Simulation summary

Co5As in Cmmm
functional: r2SCAN meta-GGA
remark: doubtful: it relaxed to a cell whose proportions differ from the given one's by over 8%
E_form: 0.07 eV/atom

AsP7 in P1
functional: rVV10
E_form: 0.02 eV/atom

BaLaO2Cl in P4mm
functional: r2SCAN meta-GGA
E_form: -3.30 eV/atom

ZnHfSc2 in P4/mmm
functional: mBEEF
E_form: -0.17 eV/atom

ZnBaS2 in R-3m
functional: HSE06 hybrid DFT
E_form: -1.43 eV/atom

ThLi2GeSe4 in P2/m
functional: HSE06 hybrid DFT
E_form: -1.28 eV/atom

LaNbO4 in Cmc21
functional: DFT (PBEsol)
E_form: -3.18 eV/atom

RuLa2Ca in R-3m
functional: r2SCAN+rVV10
remark: doubtful: it includes the strain energy of another functional's geometry
E_form: -0.12 eV/atom

ordered AlTe0.5Se0.5 in P-6m2
functional: rVV10
E_form: -0.52 eV/atom

Ga2SbSe4 in I4/m
functional: r2SCAN meta-GGA
E_form: -0.44 eV/atom

As2Te5 in Fdd2
functional: rev-vdW-DF2
remark: doubtful: it includes the strain energy of another functional's geometry
E_form: 0.17 eV/atom

TaGaSrS5 in C2/c
functional: WC
remark: doubtful: it includes the strain energy of another functional's geometry
E_form: -1.13 eV/atom

AuRb3CsICl2 in Pm
functional: HSE06 hybrid DFT
E_form: -1.49 eV/atom

AuPAs in P3m1
functional: r2SCAN meta-GGA
E_form: 0.14 eV/atom

AlPtRhMn in F-43m
functional: r2SCAN meta-GGA
E_form: -0.90 eV/atom

RuHfI2Br4 in C2/m
functional: r2SCAN+D3(BJ)
E_form: -1.20 eV/atom

NiFe3Zr8 in P422
functional: MACE-MPA-0 (machine-learned potential)
E_form: -0.18 eV/atom

lithium strontium orthosilicate (Li2SrSiO4) in I-42m
functional: RPA@r2SCAN
E_form: -2.94 eV/atom

Zr2NbC in Cmcm
functional: DFT (PBEsol)
E_form: -0.22 eV/atom

PtRu in Pmma
functional: r2SCAN+rVV10
E_form: 0.10 eV/atom

Au2BaP4 in Fddd
functional: r2SCAN+rVV10
E_form: -0.57 eV/atom

CuIr2La2 in Immm
functional: r2SCAN meta-GGA
E_form: -0.62 eV/atom

Ti2HfN2 in Immm
functional: r2SCAN+rVV10
E_form: -1.78 eV/atom

WZr3O8 in P1
functional: rSCAN
remark: doubtful: it includes the strain energy of another functional's geometry
E_form: -3.25 eV/atom

CrCo3 in Pm-3m
functional: PET-OMat-S (machine-learned potential)
E_form: 0.04 eV/atom

ordered Ge0.8Si0.2 in C2/m
functional: SOGGA
remark: doubtful: it includes the strain energy of another functional's geometry
E_form: 0.01 eV/atom

Au3Ba2Si in Pmm2
functional: HSE06 hybrid DFT
E_form: -0.62 eV/atom

magnesium metastannate (MgSnO3) in P21/m
functional: r2SCAN+D3(BJ)
E_form: -2.12 eV/atom

Zn2SnMg2O5 in R3m
functional: HSE06 hybrid DFT
E_form: -1.78 eV/atom

Ag3AlB8 in P6/mmm
functional: r2SCAN meta-GGA
E_form: 0.34 eV/atom

In3P2 in P-3m1
functional: PBEsol+D3
remark: doubtful: it includes the strain energy of another functional's geometry
E_form: 0.07 eV/atom

InMgF6 in Fm-3m
functional: DFT (PBEsol)
E_form: -2.44 eV/atom